r²SCAN gives CuSn2Sb3 in Cm (+1% biaxial strain in the (001) plane) a density of states within about 0.4 eV of the Fermi level of 0.199 states/eV per atom, an energy relative to the unstrained cell of 1.833 meV/atom and a mean in-plane stress, positive in tension of 0.968 GPa.
r2SCAN+rVV10 predicts that ordered Hf₀.₅Zr₀.₅SSe in C2/m (remark: doubtful: it includes the strain energy of another functional's geometry) has a formation energy of -1.72 eV/atom.
GGA-PBEsol gives Mg₅PrY₂ in I4/mmm a density of states within about 0.2 eV of the Fermi level of 2.521 states/eV per atom, a spin polarisation near the Fermi level of 67.55 % and a largest spin moment on one atom of 2.091 μB.
rev-vdW-DF2 predicts that Nb₃VSe₁₀ in Pm ((001) plane strained biaxially by +2%, remaining dimensions unchanged) has a computed band gap of 0.00 eV.
When Co (Fm-3m) is measured, the saturation moment per atom is 1.7 μB (fcc, bulk phase value). LDA gives Co in Fm-3m a net magnetic moment of 1.54 μB/atom.
SevenNet-0 (machine-learned potential) gives UCuP2 in P4/nmm a lowest optical phonon at the zone centre (negative if imaginary) of 49.98 cm⁻¹.
HSE gives ordered SrZr₀.₅Ti₀.₅O₃ in P4mm a computed smallest direct gap of 3.892 eV.
r2SCAN+rVV10 predicts that Sr2CoPt3Si4 in P-4m2 has a density of states within about 0.2 eV of the Fermi level of 0.415 states/eV per atom, a spin polarisation near the Fermi level of 0.06 % and a largest spin moment on one atom of 1.211 μB.
r²SCAN gives Cd₅HgS₅Se in Cm a hole mass (harmonic mean over directions) of 0.340 m_e.
GGA-PBEsol gives Ti2CoCu in P4/mmm a lowest optical phonon at the zone centre (negative if imaginary) of 101.0 cm⁻¹.
LDA predicts that BaAu in Pnma (+1.5% uniaxial strain along [010], other dimensions held) has a computed band gap of 0.00 eV.
N12 predicts that ordered Hf₀.₅Zr₀.₅SeTe in P3̄m1 (+0.5% equibiaxial strain in (0001)) has a density of states within about 0.4 eV of the Fermi level of 0.251 states/eV per atom.
GGA-PBEsol predicts that Zr₆FeCu₅ in Immm (lattice parameters set to Zr₆FeCd₅ values) has a density of states within about 0.4 eV of the Fermi level of 1.069 states/eV per atom, a spin polarisation near the Fermi level of -3.69 % and a largest spin moment on one atom of 1.091 μB.
r2SCAN+D3(BJ) predicts that C5H8Se3 in C2/c has a mean electron effective mass of 2.55 m_e.
Measurements on AlPO4 (berlinite, P3121) find a formation enthalpy of -1733.4 kJ/mol (298.15 K). TPSS predicts that low-cristobalite AlPO4 in C2221 (remark: doubtful: it includes the strain energy of another functional's geometry) has a formation energy of -2.69 eV/atom.
AM05 predicts that CV₂ in P3̄m1 (-1% equibiaxial strain in (112̄0)) has a density of states within about 0.2 eV of the Fermi level of 0.536 states/eV per atom and a mean Fermi velocity of 2.195 10⁵ m/s.
WC predicts that Zr3Pt2NiSi3 in P3m1 (on the lattice of Ti3Pt2NiSi3) has a mean electron effective mass of 1.10 m_e.
GGA-PBEsol predicts that HfRhCoGa in F4̄3m ([110]–[001] shear strain: +1.2%) has a net magnetic moment of 0.22 μB/atom.
r²SCAN predicts that Fe₇Pt₂Co₅ in P4/mmm (at a pressure of 6 GPa) has a net magnetic moment of 2.14 μB/atom.
LDA predicts that ordered Sn₀.₂₅Si₀.₇₅O₂ in C2 has a mean electron effective mass of 0.74 m_e.
GGA-PBEsol predicts that In₂MoO₆ in I4̄2m has a lowest optical phonon at the zone centre (negative if imaginary) of 76.95 cm⁻¹.
HSE predicts that CuFeBi in P4/nmm (+1.6% uniaxial strain along [001]) has a net magnetic moment of 0.93 μB/atom.
PET-MAD-S 1.6+D3(BJ) (machine-learned potential) predicts that InGa₂Al₃Sb₆ in R3 has a formation energy of -0.20 eV/atom.
PET-OMat-S (machine-learned potential) predicts that RuCo₃GeSi₃ in R3 has a formation energy of -0.49 eV/atom.
HSE gives In2Ga3P3Sb2 in R3m a computed band gap of 0.00 eV.
BEEF-vdW gives Fe₂Co₇Pt₃ in Cm a density of states within about 0.4 eV of the Fermi level of 0.992 states/eV per atom, a spin polarisation near the Fermi level of -58.69 % and a largest spin moment on one atom of 2.737 μB.
HSE gives Ti₂Cr₂C₃N in R3̄m a computed band gap of 0.00 eV.
HSE gives La3CuSnSe7 in P63 a computed band gap of 2.26 eV.
vdW-DF3-opt2 gives Nb₃Ru₄Sn in R3̄m (remark: doubtful: the average over energy may be far from the value at the Fermi level itself, and can even change the other way) a density of states within about 0.2 eV of the Fermi level of 1.260 states/eV per atom.
PBEsol+DMFT gives Co₄IrRhSi₂ in P4̄m2 a computed band gap of 0.00 eV.
PET-OMat-S (machine-learned potential) gives Co₃Pd₂ in P3̄m1 a volume of 12.8 Å³/atom.
LDA predicts that GeSeTe in Immm (at a pressure of 3 GPa) has a volume of 26.9 Å³/atom.